First-principles data

PBEsol+DMFT at 600 K, paramagnetic run on Cu2KRbF6 in P4/m, double counting: following, kelvin: 600 finished: largest PM-state long-lived site magnetic moment along one axis calculated with DMFT = 1.0 Bohr magnetons, maximum instantaneous local moment along a single axis (DMFT) = 0.98 Bohr magnetons